Computed values

Within r2SCAN, IrNiSc2 (P4/mmm) is found to have a wavelength (dip in reflectance) of 470 nm and a reflectance (dip in reflectance) of 32 %.